First-principles data

chlorinated monoclinic HfO$_2$(-111) with 2.3 terminal and 6.9 bridging Cl per nm², recoil ejection of HfCl from the surface, kick along the outward normal to the group HfCl as a whole with ligands that it shared with its neighbours, which has 6 Hf-O, 1 Hf-Cl and 1 Cl-Hf bonds to the surface and whose Hf lies 2.88 Å below the highest atom, 1.31 nm² cell at 0 K, one trajectory after a recoil of 15.58 eV, the departing fragment being the kicked atoms with any ligands that hung on them, less any that have broken away by r2SCAN molecular dynamics (remark: may be off, as the trajectory didn't conserve energy well) → force pulling the departing fragment back (at 344.68 fs) 1.07 eV/Å, force pulling the departing fragment back (at 392.68 fs) -1.23 eV/Å
GaN(0001), with three Cl for every four top Ga atoms, recoil ejection of GaCl from the surface, kick along the outward normal to the group GaCl as a whole with ligands that it shared with its neighbours, which has 3 Ga-N, 1 Ga-Cl and 1 Cl-Ga bonds to the surface and whose Ga lies 2.12 Å below the highest atom, 1.05 nm² cell at 0 K, one trajectory after a recoil of 8.724 eV, the departing fragment being the kicked atoms with any ligands that hung on them, less any that have broken away by r2SCAN molecular dynamics (remark: may be off, as the trajectory didn't conserve energy well) → force pulling the departing fragment back (at 201.44 fs) -0.09 eV/Å, force pulling the departing fragment back (at 274.42 fs) 0.92 eV/Å, force pulling the departing fragment back (at 395.12 fs) -0.57 eV/Å, force pulling the departing fragment back (at 456.87 fs) -0.48 eV/Å
initially clean Mo(110) surface with N at a coverage of 7.2 × 10¹⁴ cm⁻², recoil ejection of MoN from the surface, kick along the outward normal to the group MoN as a whole with ligands that it shared with its neighbours, which has 10 Mo-Mo, 1 Mo-N and 2 N-Mo bonds to the surface and whose Mo lies 1.01 Å below the highest atom, 0.84 nm² cell at 0 K, one trajectory after a recoil of 16.71 eV, the departing fragment being the kicked atoms with any ligands that hung on them, less any that have broken away by r2SCAN molecular dynamics → force pulling the departing fragment back (at 9.68 fs) 5.72 eV/Å, force pulling the departing fragment back (at 20.18 fs) 5.51 eV/Å, force pulling the departing fragment back (at 31.38 fs) 4.54 eV/Å, force pulling the departing fragment back (at 45.46 fs) 4.86 eV/Å, force pulling the departing fragment back (at 60.74 fs) -0.07 eV/Å, force pulling the departing fragment back (at 76.95 fs) 0.69 eV/Å
monolayer of MoS2, then modified (S replaced by 2 O: 5.7 per nm²), recoil ejection of SO2 from the surface, kick along the outward normal to the group SO2 as a whole, which has 2 S-O bonds to the surface and whose S lies 0.71 Å below the highest atom, 1.40 nm² cell at 0 K, one trajectory after a recoil of 1.678 eV, the departing fragment being the kicked atoms with any ligands that hung on them, less any that have broken away by r2SCAN molecular dynamics (remark: may be off, as the trajectory didn't conserve energy well) → force pulling the departing fragment back (at 596.02 fs) 1.36 eV/Å
oxygen-modified β-Si$_3$N$_4$(10-10) (formerly bare, 2 N substituted by 3 O, 6.0 per nm²), recoil ejection of SiO3 from the surface, kick along the outward normal to the group SiO3 as a whole with ligands that it shared with its neighbours, which has 1 Si-O and 3 O-Si bonds to the surface and whose Si lies 2.42 Å below the highest atom, 1.32 nm² cell at 0 K, one trajectory after a recoil of 29.67 eV, the departing fragment being the kicked atoms with any ligands that hung on them, less any that have broken away by r2SCAN molecular dynamics → force pulling the departing fragment back (at 78.81 fs) -1.00 eV/Å, force pulling the departing fragment back (at 117.92 fs) -1.29 eV/Å, force pulling the departing fragment back (at 119.51 fs) -1.37 eV/Å, force pulling the departing fragment back (at 127.41 fs) 1.25 eV/Å, force pulling the departing fragment back (at 164.07 fs) 0.75 eV/Å
chlorine-modified monoclinic ZrO$_2$(-111) (formerly bare, O substituted by 2 Cl, 5.3 per nm²), recoil ejection of ZrCl3 from the surface, kick along the outward normal to the group ZrCl3 as a whole, which has 3 Zr-Cl bonds to the surface and whose Zr lies 1.59 Å below the highest atom, 1.33 nm² cell at 0 K, one trajectory after a recoil of 2.031 eV, the departing fragment being the kicked atoms with any ligands that hung on them, less any that have broken away by r2SCAN molecular dynamics (remark: may be off, as the trajectory didn't conserve energy well) → force pulling the departing fragment back (at 38.04 fs) 2.04 eV/Å, force pulling the departing fragment back (at 98.04 fs) 1.83 eV/Å, force pulling the departing fragment back (at 257.04 fs) 0.34 eV/Å, force pulling the departing fragment back (at 410.03 fs) 0.39 eV/Å
restructured form of amorphous InGaZnO$_4$ with OH, subsequently with OH swapped for F at 6.9/nm², recoil ejection of GaF from the surface, kick along the outward normal to the group GaF as a whole with ligands that it shared with its neighbours, which has 3 Ga-O, 1 Ga-F and 1 F-In bonds to the surface and whose Ga lies 1.70 Å below the highest atom, 1.16 nm² cell at 0 K, one trajectory after a recoil of 14.17 eV, the departing fragment being the kicked atoms with any ligands that hung on them, less any that have broken away by r2SCAN molecular dynamics (remark: a learned potential made the glass) → force pulling the departing fragment back (at 96.14 fs) 2.38 eV/Å, force pulling the departing fragment back (at 120.14 fs) 3.03 eV/Å, force pulling the departing fragment back (at 146.6 fs) -1.69 eV/Å, force pulling the departing fragment back (at 180.91 fs) -4.69 eV/Å, force pulling the departing fragment back (at 218.61 fs) -6.56 eV/Å, force pulling the departing fragment back (at 260.04 fs) -3.78 eV/Å
initially clean Cu(110) surface with Cl at a coverage of 11.2 × 10¹⁴ cm⁻², recoil ejection of Cu from the surface, kick along the outward normal to the Cu atom, which has 3 Cu-Cu and 3 Cu-Cl bonds to the surface and lies 0.84 Å below the highest atom, 0.72 nm² cell at 0 K, one trajectory after a recoil of 4.862 eV, the departing fragment being the kicked atoms with any ligands that hung on them, less any that have broken away by r2SCAN molecular dynamics → force pulling the departing fragment back (at 14.69 fs) 1.13 eV/Å, force pulling the departing fragment back (at 27.08 fs) 1.24 eV/Å, force pulling the departing fragment back (at 43.12 fs) 1.77 eV/Å, force pulling the departing fragment back (at 61.64 fs) 2.04 eV/Å, force pulling the departing fragment back (at 80.74 fs) 2.06 eV/Å, force pulling the departing fragment back (at 116.18 fs) 1.13 eV/Å